Computed values

Formula	Case	Theory	Remark	Initial-state Ga 1s binding-energy shift (relative to its element's mean in the defect-free film) [eV]	Initial-state Ga 1s binding-energy shift (relative to the same atom without the defect) [eV]
reduced-density amorphous InGaZnO4 (ρ = 5.53 g cm⁻³)	Ga atom (bonded to 4 O; to 5 O without the defect; 3.08 Å from the defect) at an O vacancy holding one H (charge -1; as H on metal; the missing O was bonded to 2 In and 1 Ga; nearest metals In at 1.4 Å, In at 2.1 Å, Ga at 2.7 Å, Ga at 3.2 Å and Zn at 3.2 Å)	r2SCAN meta-GGA	not checked against measurements; a learned potential made the glass; it may ionize in a larger cell; metals trap two of the electrons, and in HSE06 such forms are almost never as stable as charge +1; without the cell's charged background, about 0.2 eV higher per unit of positive charge; with the core hole its sign may differ	-0.59	0.05
amorphous Ga-Zn oxide (Ga:Zn = 1:1)	Ga atom (bonded to 4 O; 3.66 Å from the defect) at interstitial H (charge -1; as H on metal; nearest metals Zn at 1.6 Å, Ga at 2.2 Å, Ga at 2.4 Å, Ga at 2.9 Å and Ga at 3.0 Å)	r2SCAN meta-GGA	not checked against measurements; a learned potential made the glass; usually not the lowest form at this charge; without the cell's charged background, about 0.2 eV higher per unit of positive charge; with the core hole its sign may differ	-0.13	-0.03
amorphous In-Ga-Zn oxide (In:Ga:Zn = 4:2:3)	Ga atom (bonded to 4 O; to 5 O without the defect; 2.91 Å from the defect) at interstitial H (charge -1; as a hydroxyl; nearest metals In at 2.4 Å, In at 2.5 Å, Ga at 2.9 Å, Ga at 2.9 Å and In at 3.1 Å)	r2SCAN meta-GGA	not checked against measurements; a learned potential made the glass; it may ionize in a larger cell; metals trap two of the electrons, and in HSE06 such forms are almost never as stable as charge +1; includes a lasting rearrangement of the glass; without the cell's charged background, about 0.2 eV higher per unit of positive charge; with the core hole its sign may differ	0.22	0.22
In-Ga-Zn oxide (amorphous, 3:1:2 metal atomic ratio)	Ga atom (bonded to 4 O; 3.91 Å from the defect) at an O vacancy holding one H (charge +1; as H on metal; the missing O was bonded to 1 In, 1 Ga and 2 Zn; nearest metals Ga at 1.7 Å, In at 2.2 Å, Zn at 2.9 Å, Zn at 3.0 Å and Zn at 3.0 Å)	r2SCAN meta-GGA	not checked against measurements; a learned potential made the glass; includes a lasting rearrangement of the glass; without the cell's charged background, about 0.2 eV higher per unit of positive charge; with the core hole its sign may differ	-0.23	0.10
a-InGaO (In:Ga = 1:1)	Ga atom (bonded to 4 O; 3.74 Å from the defect) at an O vacancy holding one H (charge +1; as H on metal; the missing O was bonded to 4 In; nearest metals In at 2.2 Å, In at 2.3 Å, In at 2.4 Å, In at 2.5 Å and In at 3.7 Å)	r2SCAN meta-GGA	not checked against measurements; a learned potential made the glass; without the cell's charged background, about 0.2 eV higher per unit of positive charge; with the core hole its sign may differ	-0.27	0.06
non-crystalline Ga2O3	Ga atom (bonded to 4 O; 3.60 Å from the defect) at an O vacancy (charge 0; the missing O was bonded to 3 Ga; nearest metals Ga at 1.5 Å, Ga at 1.6 Å, Ga at 2.5 Å, Ga at 3.3 Å and Ga at 3.3 Å)	r2SCAN meta-GGA	not checked against measurements; a learned potential made the glass; with the core hole its sign may differ	0.10	-0.11
In-Ga-Zn oxide (amorphous, 3:1:1 metal atomic ratio)	Ga atom (neighbours O at 1.85, 1.85 and 1.86 Å; H at 1.59 Å; nearest metal Ga at 3.22 Å; 1.59 Å from the defect) at an O vacancy holding one H (charge +1; as H on metal; the missing O was bonded to 2 In, 1 Ga and 1 Zn; nearest metals Ga at 1.9 Å, In at 2.4 Å, In at 2.5 Å, Zn at 2.6 Å and In at 3.4 Å)	r2SCAN meta-GGA	not checked against measurements; a learned potential made the glass; without the cell's charged background, about 0.2 eV higher per unit of positive charge; with the core hole its sign may differ	0.21	0.34
In-Ga-Zn oxide (amorphous, 3:2:1 metal atomic ratio)	Ga atom (neighbours O at 1.79, 1.84, 1.87 and 1.87 Å; nearest metal Ga at 3.08 Å; 2.82 Å from the defect) at interstitial H (charge +1; as a hydroxyl; nearest metals Ga at 2.4 Å, In at 2.6 Å, Zn at 2.6 Å, Ga at 2.8 Å and In at 3.1 Å)	r2SCAN meta-GGA	not checked against measurements; a learned potential made the glass; without the cell's charged background, about 0.2 eV higher per unit of positive charge; with the core hole its sign may differ	-0.34	0.16
amorphous In-Ga-Zn oxide (In:Ga:Zn = 2:1:1)	Ga atom (bonded to 4 O; 3.95 Å from the defect) at an O vacancy (charge 0; the missing O was bonded to 2 In and 2 Zn; nearest metals Zn at 1.6 Å, In at 1.9 Å, In at 2.2 Å, Zn at 2.4 Å and In at 3.5 Å)	r2SCAN meta-GGA	not checked against measurements; a learned potential made the glass; with the core hole its sign may differ	0.09	0.15
a-InGaO (In:Ga = 3:1)	Ga atom (neighbours O at 1.84, 1.95, 1.96 and 1.98 Å; H at 1.76 Å; nearest metal In at 2.95 Å; 1.76 Å from the defect) at an O vacancy holding one H (charge +1; as H on metal; the missing O was bonded to 1 In and 2 Ga; nearest metals Ga at 2.1 Å, In at 2.3 Å, Ga at 2.7 Å, Ga at 3.3 Å and In at 3.5 Å)	r2SCAN meta-GGA	not checked against measurements; a learned potential made the glass; without the cell's charged background, about 0.2 eV higher per unit of positive charge; with the core hole its sign may differ	0.41	0.49
In-Ga-Zn oxide (amorphous, 2:3:1 metal atomic ratio)	Ga atom (bonded to 4 O; to 5 O without the defect; 2.25 Å from the defect) at an O vacancy (charge 0; the missing O was bonded to 1 In and 3 Ga; nearest metals In at 1.8 Å, Ga at 2.0 Å, Ga at 2.3 Å, Ga at 2.3 Å and Zn at 3.5 Å)	r2SCAN meta-GGA	not checked against measurements; a learned potential made the glass; with the core hole its sign may differ	0.07	0.26
amorphous In-Ga-Zn oxide (In:Ga:Zn = 5:1:3)	Ga atom (bonded to 4 O; 3.30 Å from the defect) at interstitial H (charge -1; as a hydroxyl; nearest metals Zn at 2.4 Å, In at 2.5 Å, In at 2.6 Å, In at 2.9 Å and In at 3.1 Å)	r2SCAN meta-GGA	not checked against measurements; a learned potential made the glass; it may ionize in a larger cell; metals trap two of the electrons, and in HSE06 such forms are almost never as stable as charge +1; includes a lasting rearrangement of the glass; without the cell's charged background, about 0.2 eV higher per unit of positive charge; with the core hole its sign may differ	-0.16	0.27
In-Ga-Zn oxide (amorphous, 1:3:2 metal atomic ratio)	Ga atom (bonded to 4 O; 3.41 Å from the defect) at interstitial H (charge -1; as H on metal; nearest metals Zn at 1.7 Å, Zn at 1.7 Å, Ga at 2.8 Å, Ga at 3.0 Å and Ga at 3.4 Å)	r2SCAN meta-GGA	not checked against measurements; a learned potential made the glass; usually not the lowest form at this charge; without the cell's charged background, about 0.2 eV higher per unit of positive charge; with the core hole its sign may differ	0.15	0.01
amorphous In-Ga oxide (In:Ga = 1:5)	Ga atom (bonded to 5 O; to 6 O without the defect; 2.48 Å from the defect) at an O vacancy (charge 0; the missing O was bonded to 1 In and 2 Ga; nearest metals In at 1.5 Å, Ga at 1.8 Å, Ga at 2.5 Å, Ga at 3.4 Å and Ga at 3.7 Å)	r2SCAN meta-GGA	not checked against measurements; a learned potential made the glass; with the core hole its sign may differ	-0.14	0.00
amorphous In-Ga-Zn oxide (In:Ga:Zn = 5:1:6)	Ga atom (with a share of the trapped electrons; neighbours O at 1.82, 1.86 and 1.91 Å; nearest metal In at 2.71 Å; 1.48 Å from the defect) at an O vacancy (charge 0; the missing O was bonded to 1 In, 1 Ga and 2 Zn; nearest metals Ga at 1.5 Å, In at 2.0 Å, Zn at 2.1 Å, Zn at 2.8 Å and Zn at 2.9 Å)	r2SCAN meta-GGA	not checked against measurements; a learned potential made the glass; with the core hole its sign may differ	0.03	0.20
a-GaZnO (Ga:Zn = 1:5)	Ga atom (bonded to 4 O; 3.57 Å from the defect) at an O vacancy holding one H (charge -1; as H on metal; the missing O was bonded to 1 Ga and 2 Zn; nearest metals Zn at 1.8 Å, Zn at 2.1 Å, Zn at 2.7 Å, Zn at 2.7 Å and Ga at 2.9 Å)	r2SCAN meta-GGA	not checked against measurements; a learned potential made the glass; metals trap two of the electrons, and in HSE06 such forms are almost never as stable as charge +1; without the cell's charged background, about 0.2 eV higher per unit of positive charge; with the core hole its sign may differ	-0.38	0.06